First-principles data

When the reaction C4H12NSi* + H2O → C4H13NOSi + H* at a full inhibitor layer of bis(dimethylamino)dimethylsilane (bound by SiMe2(NMe2)2 + H* → SiC4H12N* + C2H7N; 0.7 per nm²) on methyl-functionalized amorphous SiO2 (model of SiOCH) with 2.8 Si-CH3/nm² and 1.4 OH/nm² (1.45 nm² cell, gas at 10 Pa) is calculated with transition-state theory on r²SCAN+rVV10 (remark: this method missed its lab check on layers' densities and losses; one patch of a glass that a learned potential made; the slab may have a lower form), the log10 of the net turnover frequency in s⁻¹ at 150 °C, neglecting competing reactions is -15.9, the log10 of the net turnover frequency in s⁻¹ at 250 °C, neglecting competing reactions is -12.9, the log10 of the net turnover frequency in s⁻¹ at 350 °C, neglecting competing reactions is -10.8 and the log10 of the net turnover frequency in s⁻¹ at 450 °C, neglecting competing reactions is -9.3.